Formula & Symmetry & System & Functional & Ideal tensile strength along c [GPa] & Tensile strain at the peak stress [%] \\
\hline
NiNdO$_{2}$ & P4/mmm & along: 0 0 1 & r²SCAN & 38.1 & 28 \\
CaCuO2 & P4/mmm & along: 0 0 1 & r²SCAN & 35.2 & 44 \\
Ir$_{2}$Os$_{3}$V$_{9}$B$_{22}$ & P$\bar{6}$m2 & along: 0 0 1 & r²SCAN & 56.0 & 24 \\
Al$_{2}$NiGeO$_{6}$ & R3 & along: 0 0 1 & r2SCAN+U & 50.3 & 16 \\
TaN & P63/mmc & along: 0 0 1 & r²SCAN & 119.4 & 33 \\